Computed values

SCAN predicts that Si8GeCSn6 in Amm2, orthorhombic has an electronic DOS in a window of about ±0.4 eV centered on the Fermi energy of 0.137 states/eV per atom.